Calculated properties

F [Cmce], (310) surface
functional: r²SCAN+rVV10
surface energy σ: 0.1 J m⁻²

sodium calcium chloride (NaCaCl3) [R-3, rhombohedral], (0001)-oriented surface
functional: r2SCAN
surface energy σ: 0.2 J m⁻²